When HF/hydroxylated β-Ga2O3(010) (HF coverage 2.9 nm⁻², initial terminal OH 5.8 nm⁻², initial bridging OH 5.8 nm⁻²) (lateral cell area of 1.37 nm²) is calculated with r2SCAN+rVV10 (remark: from a provisional projection; the starting surface has a lower form), the mean H-O ICOHP (added H bonded to 1 O) is -9.25 eV and the mean H-O bond order ICOBI (added H bonded to 1 O) is 0.75.
When hydroxylated MgO(111), with 13.1 bridging OH per nm², after adsorbing 6.6 HCl per nm² (0.92 nm² cell) is calculated with r2SCAN+rVV10 (remark: a rebuilt layer, which a real surface needn't reach; from a provisional projection), the mean H-O ICOHP (added H bonded to 1 O) is -9.18 eV and the mean H-O bond order ICOBI (added H bonded to 1 O) is 0.73.